- AlGa2PSb2 (I-4m2): PBEsol lowest optical phonon at the zone centre (negative if imaginary) 54.14 cm⁻¹
- SrAgSi3 (I4mm), -1.2% biaxial strain in the (110) plane: PBEsol+D3(BJ) volume 18.3 Å³ per atom
- tetragonal Al2Se5 (No. 87): r2SCAN+D4 static dielectric constant 21.5
- PdPtAgZn (I4/mmm): r2SCAN density 13.08 g/cm³, mean distance to the nearest neighbour 2.659 Å, lattice constant a 4.121 Å, lattice constant c 14.20 Å, mean distance from the Zn site to its 12 nearest neighbours 2.705 Å